Simulation summary

DFT (r2SCAN) run on SrLa2Al2Ge4 (#2), P-1 order finished: calculated band-gap energy = 0.0 eV
DFT (LDA) run on MoOBr2 (molybdenum oxydibromide) (#12), +1.2% biaxial strain in the (100) plane finished: calculated band-gap energy = 0.0 eV
DFT (r2SCAN) run on PuFe2 (#194) finished: calculated band-gap energy = 0.0 eV
GLLB-SC run on AgNCO (#160) finished: calculated band-gap energy = 3.9 eV